HSE gives C8H7ClO2S (space group P21/c, no. 14) a calculated band gap of 3.97 eV.

HSE predicts that C14H16N4O3 (space group P-1, no. 2) has a calculated band gap of 3.34 eV.

HSE predicts that SrAm3V4O16 (space group P-4m2) has a calculated band gap of 0.00 eV.

HSE gives RbBeAs (space group C2/m, no. 12) a calculated band gap of 2.25 eV.

HSE gives Ag2SbSeS2 (space group Cmc21, no. 36) a calculated band gap of 0.00 eV.

HSE gives C12H9Cl3INO (space group P-1) a calculated band gap of 4.15 eV.

HSE predicts that Ag2ZnO4 (space group I41/a) has a calculated band gap of 2.18 eV.

HSE predicts that Cs2RbAg2Br7 (space group I4/mmm, no. 139) has a calculated band gap of 0.00 eV.

HSE gives CaLaPS (space group R3m, no. 160) a calculated band gap of 1.44 eV.

HSE gives MgSb2O4 (space group P42/mbc, no. 135) a calculated band gap of 3.42 eV.

r2SCAN+rVV10 gives Cs3Dy2YTe6 (space group C2/m) (remark: 4f levels left out) a calculated band gap of 1.53 eV.

HSE predicts that InOF (space group P41212, no. 92) has a calculated band gap of 3.20 eV.

HSE predicts that Y2PaMoO8 (space group Cmmm) has a calculated band gap of 2.26 eV.

HSE predicts that Cs2Ce2MgSe6 (space group C2/m, no. 12) has a calculated band gap of 2.03 eV.

HSE gives Ca5FeO6 (space group C2/m) a calculated band gap of 3.42 eV.

HSE predicts that WO2Br2 (space group Cc) has a calculated band gap of 2.00 eV.

HSE predicts that C11H16ClN3O6S2 (space group P-1) has a calculated band gap of 4.22 eV.

r²SCAN gives CaNi2Al8 (space group Pbam, no. 55) a calculated band gap of 0.00 eV.

HSE gives C10H5ClF2N2OS (space group P-1, no. 2) a calculated band gap of 3.65 eV.

r²SCAN predicts that Cu3Au12Al (space group P4/mmm) has a calculated band gap of 0.00 eV.

r2SCAN+U+rVV10 gives Fe2VBr8 (space group C2/m, no. 12) a calculated band gap of 1.11 eV.

HSE predicts that LiSr2ReN4 (space group P21/m) has a calculated band gap of 2.86 eV.

r2SCAN+rVV10 gives TlThCl5 (space group Immm) a calculated band gap of 4.21 eV.

HSE predicts that Cs2PuCl4 (space group I4/mmm, no. 139) has a calculated band gap of 0.88 eV.